Simulation summary

r2SCAN gives an In atom (bonded to 6 O; 2.98 Å from the defect) at interstitial H (charge +1; as a hydroxyl; nearest metals In at 2.5 Å, In at 2.6 Å, Ga at 2.6 Å, In at 3.0 Å and In at 3.3 Å) in amorphous oxide of In and Ga in the atomic ratio 2:1 (remark: such values missed their lab check, which had only other elements; a learned potential made the glass) a quadrupole coupling C_Q of ¹¹⁵In of 269 MHz and a field-gradient asymmetry η of 0.81.
r2SCAN gives an In atom (bonded to 6 O; 3.91 Å from the defect) at an O vacancy with one H 2.1 Å away (charge -1; as H on metal; the missing O was bonded to 3 In and 1 Zn; the metals nearest to the vacant site are In at 1.6 Å, In at 1.8 Å, Zn at 2.4 Å, In at 2.8 Å and In at 3.5 Å) in a-InGaZnO (In:Ga:Zn = 10:1:1) (remark: such values missed their lab check, which had only other elements; a learned potential made the glass; it may ionize in a larger cell; metals trap two of the electrons, and in HSE06 such forms are almost never as stable as charge +1) a quadrupole coupling C_Q of ¹¹⁵In of -310 MHz and a field-gradient asymmetry η of 0.59.
r2SCAN gives an In atom (bonded to 6 O at 2.11 to 2.33 Å) in amorphous oxide of In and Zn in the atomic ratio 2:1 (defect-free, quenched sample 7) (remark: such values missed their lab check, which had only other elements; a learned potential made the glass) a quadrupole coupling C_Q of ¹¹⁵In of 191 MHz and a field-gradient asymmetry η of 0.70.
HSE06 on r2SCAN geometries predicts that an In atom (bonded to 7 O; to 6 O without the defect; 2.66 Å from the defect) at interstitial H (charge +1; as a hydroxyl; nearest metals In at 2.4 Å, In at 2.7 Å, In at 2.7 Å, In at 2.8 Å and In at 2.8 Å) in amorphous In2O3 (a-In2O3) (remark: such values missed their lab check, which had only other elements; a learned potential made the glass) has a quadrupole coupling C_Q of ¹¹⁵In of 245 MHz.
r2SCAN gives an In atom (bonded to 6 O; 3.09 Å from the defect) at interstitial H (charge -1; as H on metal; nearest metals In at 1.9 Å, In at 1.9 Å, In at 3.1 Å, In at 3.3 Å and Zn at 3.4 Å) in amorphous oxide of In and Zn in the atomic ratio 5:1 (remark: such values missed their lab check, which had only other elements; a learned potential made the glass; usually not the lowest form at this charge) a quadrupole coupling C_Q of ¹¹⁵In of -129 MHz and a field-gradient asymmetry η of 0.85.
r2SCAN predicts that an In atom (bonded to 6 O; to 5 O without the defect; 3.66 Å from the defect) at an O vacancy (charge 0; the missing O was bonded to 4 Zn; nearest metals Zn at 1.5 Å, Zn at 1.6 Å, Zn at 1.7 Å, Zn at 2.9 Å and Zn at 3.2 Å) in a-InGaZnO (In:Ga:Zn = 5:1:6) (remark: such values missed their lab check, which had only other elements; a learned potential made the glass) has a quadrupole coupling C_Q of ¹¹⁵In of 285 MHz and a field-gradient asymmetry η of 0.64.
r2SCAN predicts that an In atom (bonded to 6 O; to 5 O without the defect; 3.83 Å from the defect) at an O vacancy (charge +2; the missing O was bonded to 3 In; nearest metals In at 2.7 Å, In at 2.7 Å, Ga at 2.8 Å, In at 2.9 Å and In at 3.2 Å) in amorphous oxide of In and Ga in the atomic ratio 1:1 (remark: such values missed their lab check, which had only other elements; a learned potential made the glass) has a quadrupole coupling C_Q of ¹¹⁵In of 201 MHz and a field-gradient asymmetry η of 0.39.
HSE06 on r2SCAN geometries gives an In atom (bonded to 6 O; 2.73 Å from the defect) at an O vacancy holding two H (charge +2; as one H on metal and a hydroxyl; the missing O was bonded to 3 In and 1 Ga; nearest metals In at 2.1 Å, Ga at 2.2 Å, In at 2.2 Å, In at 2.5 Å and In at 3.4 Å) in amorphous oxide of In and Ga in the atomic ratio 3:1 (remark: such values missed their lab check, which had only other elements; a learned potential made the glass; the sign means little, as η is near 1) a quadrupole coupling C_Q of ¹¹⁵In of 201 MHz.
r2SCAN predicts that an In atom (bonded to 4 O at 2.01 to 2.08 Å) in a-InGaZnO (In:Ga:Zn = 3:1:1) (defect-free, quenched sample 5) (remark: such values missed their lab check, which had only other elements; a learned potential made the glass) has a quadrupole coupling C_Q of ¹¹⁵In of 255 MHz and a field-gradient asymmetry η of 0.49.
HSE06 on r2SCAN geometries gives an In atom (bonded to 5 O; 3.36 Å from the defect) at interstitial H (charge -1; as a hydroxyl; nearest metals In at 2.6 Å, In at 2.6 Å, Ga at 2.7 Å, In at 2.7 Å and Ga at 3.0 Å) in amorphous In-Ga-Zn oxide (In:Ga:Zn = 3:2:1) (remark: such values missed their lab check, which had only other elements; a learned potential made the glass; it may ionize in a larger cell; metals trap two of the electrons, and in HSE06 such forms are almost never as stable as charge +1) a quadrupole coupling C_Q of ¹¹⁵In of 336 MHz.